crystal; symmetry; functional; remark; static k value (at 0 K)
Sr5Zr4O13; Cmc21; LDA; not checked against measurements; 27.9